Compound  Case  Method  Remark  Core-level O 1s binding energy (from the vacuum level of the adsorbate-free surface, calibrated to one measured line) [eV]  Core-level O 1s binding-energy shift (relative to the substrate's own line) [eV]  Initial-state part of the O 1s shift (relative to the substrate's own line) [eV]  Final-state (screening) part of the O 1s shift (relative to the substrate's own line) [eV]
(101) face of alpha-cristobalite SiO2 carrying 4.9 hydroxyls per square nanometre as single silanols  surface O atom (bonded to Si, and to Hf of the adsorbate; 0.4 Å below the adsorbate-free surface's top heavy atom) beside the adsorbed product of the step Hf-O-H* + SiMe3(NMe2) → Hf-O-SiMe3* + HNMe2 (earlier: HfCl4 binds at O-H and loses Cl as HCl, then H2O replaces the grafted group's Cl with OH, releasing HCl (three times)), at a coverage of 0.61/nm²  r²SCAN ΔSCF on r²SCAN+rVV10 geometries  its lab check passed, but had no case like this; the product may have lower forms  537.11  -0.86  -0.30  -0.56